Simulation summary

| Crystal | Symmetry | Functional | Result |
|---|---|---|---|
| BiK | P21/c, No. 14 | r2SCAN+rVV10 | mean Bader charge (K) 0.75 e; mean Bader charge (Bi) -0.75 e |
| HoP2Ru2 | I4/mmm, No. 139 | r²SCAN | mean Bader charge (Ho) 1.68 e; mean Bader charge (Ru) -0.33 e; mean Bader charge (P) -0.51 e |
| AuLaPt4 | F-43m, No. 216 | r²SCAN | mean Bader charge (La) 1.72 e; mean Bader charge (Pt) -0.38 e; mean Bader charge (Au) -0.22 e |
| La5IrGa2 | Pbam | r²SCAN | mean Bader charge (La) 1.13 e; mean Bader charge (Ir) -2.20 e; mean Bader charge (Ga) -1.72 e |
| Zr4AlC2Se | P-6m2 | r²SCAN | mean Bader charge (Zr) 1.67 e; mean Bader charge (Al) -0.95 e; mean Bader charge (C) -2.21 e; mean Bader charge (Se) -1.29 e |
| Ag3GaPd6 | P21/m, No. 11 | r²SCAN | mean Bader charge (Pd) -0.18 e; mean Bader charge (Ag) 0.12 e; mean Bader charge (Ga) 0.73 e |
| FeNiRh2 | I4/mmm | r²SCAN | mean Bader charge (Fe) 0.71 e; mean Bader charge (Ni) 0.15 e; mean Bader charge (Rh) -0.43 e |
| CTa4Te5 | C2/m, No. 12 | r²SCAN | mean Bader charge (Ta) 1.38 e; mean Bader charge (C) -2.05 e; mean Bader charge (Te) -0.69 e |
| CsP2S7Sc | C2, No. 5 | r2SCAN+rVV10 | mean Bader charge (Cs) 0.86 e; mean Bader charge (Sc) 1.87 e; mean Bader charge (P) 1.63 e; mean Bader charge (S) -0.86 e |
| C34H28O2 | P-1, No. 2 | r2SCAN+rVV10 | mean Bader charge (C) 0.02 e; mean Bader charge (H) 0.06 e; mean Bader charge (O) -1.19 e |
| O8Pd3Sr2 | R-3m, No. 166 | r²SCAN | mean Bader charge (Sr) 1.63 e; mean Bader charge (Pd) 1.48 e; mean Bader charge (O) -0.96 e |
| Al2Mg5Sn | I4/mcm, No. 140 | r²SCAN | mean Bader charge (Mg) 1.42 e; mean Bader charge (Al) -2.17 e; mean Bader charge (Sn) -2.75 e |
| Ba2GaAsO | P21/m | r2SCAN+rVV10 | mean Bader charge (Ba) 1.35 e; mean Bader charge (Ga) 0.19 e; mean Bader charge (As) -1.50 e; mean Bader charge (O) -1.40 e |
| La2N3Ni | Immm, No. 71 | r²SCAN | mean Bader charge (La) 1.84 e; mean Bader charge (Ni) 0.73 e; mean Bader charge (N) -1.47 e |
| SiTe5Y6 | C2/m, No. 12 | r2SCAN+rVV10 | mean Bader charge (Y) 1.65 e; mean Bader charge (Si) -2.44 e; mean Bader charge (Te) -1.50 e |
| Cd2Cl6KTl | C2/c, No. 15 | r2SCAN+rVV10 | mean Bader charge (K) 0.87 e; mean Bader charge (Tl) 0.73 e; mean Bader charge (Cd) 1.21 e; mean Bader charge (Cl) -0.67 e |